First-principles data

Q: What does DFT (r2SCAN) give for CsRb2ScTa2O8 [P-3m1]?
A: The theoretical energy gap is 4.76 eV.

Task: estimate the hybrid DFT (HSE06) result for LaSbTe [Pnma].
Answer: theoretical energy gap 0.47 eV

Q: What does DFT (r2SCAN) give for manganese(II) sulfide [P63/mmc, no. 194]?
A: The theoretical energy gap is 1.12 eV.

Task: estimate the r2SCAN+U result for barium monoferrite [Ama2, no. 40].
Answer: theoretical energy gap 3.60 eV